Within r²SCAN, CsNi4As2 (P6_3/mmc) is found to have a net magnetic moment μ of 0.00 μB/atom.
Within r²SCAN, Ni33O32 (P-42m) is found to have a net magnetic moment μ of 0.00 μB/atom.
La3SnN (P6_3/mmc) was studied in r²SCAN (remark: the magnetic order is undecided), where its net magnetic moment μ equals 0.06 μB/atom.
LiTiO(AsO4) (Pnma) was studied in r²SCAN, where its net magnetic moment μ equals 0.00 μB/atom.
Lu2Co3CuB4 (P-4m2) was studied in r²SCAN, where its net magnetic moment μ equals 0.00 μB/atom.
tetragonal Mg2TiO4 was studied in r²SCAN, where its net magnetic moment μ equals 0.00 μB/atom.
LiCaLuMg3N4 (Pm) was studied in r²SCAN, where its net magnetic moment μ equals 0.00 μB/atom.
Within r²SCAN, Ni3Pd2 (R-3m) (remark: the magnetic order is undecided) is found to have a net magnetic moment μ of 0.62 μB/atom.
Within r²SCAN, LiHoTe2 (R-3m) (remark: 4f moments left out) is found to have a net magnetic moment μ of 0.00 μB/atom.
Within r²SCAN+D4, AlTiTe3Cl (P2/m) is found to have a net magnetic moment μ of 0.00 μB/atom.
Hf2TiO6 (Cc) was studied in r²SCAN, where its net magnetic moment μ equals 0.00 μB/atom.
Ba10As2Se7 (P2_1/c) was studied in r²SCAN, where its net magnetic moment μ equals 0.00 μB/atom.
Ba3Sc2HfO8 (P4/mmm) was studied in r²SCAN, where its net magnetic moment μ equals 0.00 μB/atom.
Within r²SCAN, Ba23SrBi15O60(NO4) (R3m) is found to have a net magnetic moment μ of 0.00 μB/atom.
Within r²SCAN, Ni2PtS (I4/mmm) (remark: the magnetic order is undecided) is found to have a net magnetic moment μ of 0.00 μB/atom.
Within r²SCAN, LaGe2 (Cmcm) is found to have a net magnetic moment μ of 0.00 μB/atom.
Within r²SCAN, IrCu2Zn (P4/mmm) is found to have a net magnetic moment μ of 0.00 μB/atom.
SrV2F12 (P2_1) was studied in r²SCAN+U+rVV10, where its net magnetic moment μ equals 0.00 μB/atom.
TcBr3 (Pmmn) was studied in r²SCAN+rVV10, where its net magnetic moment μ equals 0.00 μB/atom.
KAg3GaTa3O12 (P2_1/m) was studied in r²SCAN, where its net magnetic moment μ equals 0.10 μB/atom.
Cs2Mg3HfSe6 (P2_1/c) was studied in r²SCAN+rVV10, where its net magnetic moment μ equals 0.00 μB/atom.
Within r²SCAN+U, MgNi2O4 (Pmma) is found to have a net magnetic moment μ of 0.00 μB/atom.
Rb2SiO3 (Cmcm) was studied in HSE, where its net magnetic moment μ equals 0.00 μB/atom.
Within GGA-PBEsol, CsNaO (P2_13) is found to have a net magnetic moment μ of 0.00 μB/atom.